{"formula": "HgMg₂S₃", "sg": "Cmc2₁", "xc": "r2SCAN+rVV10", "mean specific surface energy of the Wulff polyhedron [J m⁻²]": 0.627, "area fraction of the dominant facet family in the Wulff shape [%]": 31, "flatness of the equilibrium crystal habit": 1.02, "formation energy at a particle size of 5 nm [eV atom⁻¹]": -1.041}
{"formula": "Se₈V₅", "sg": "C2/m", "xc": "DFT-r2SCAN", "theoretical density [g cm⁻³]": 5.59, "decomposition energy (negative if stable) [meV per atom]": -16, "atomization energy per atom [eV atom⁻¹]": 4.33, "total DOS at the Fermi energy [per eV per atom]": 0.06}
{"formula": "Ge₃V₅(101)", "sg": "I4/mcm", "xc": "r2SCAN+rVV10", "work function φ [eV]": 4.33}
{"formula": "CuGaNdO₅Sr", "sg": "Cm", "xc": "DFT-r2SCAN", "theoretical density [g cm⁻³]": 6.18, "decomposition energy (negative if stable) [meV per atom]": 26}
{"formula": "I₃Ir₂La₄", "sg": "P3̄m1", "xc": "r2SCAN+rVV10", "bulk elastic modulus [GPa]": 35}
{"formula": "Pd5TlSb3", "sg": "Cmcm", "xc": "DFT-r2SCAN", "net magnetization [μ_B/atom]": 0.00}
{"formula": "ordered Mg₀.₅Zn₀.₅S", "sg": "P4̄m2", "xc": "r2SCAN+rVV10", "formation energy per atom [eV atom⁻¹]": -1.29}
{"formula": "Nb36MnSi23", "sg": "Pmm2", "xc": "DFT-r2SCAN", "bulk elastic modulus [GPa]": 200}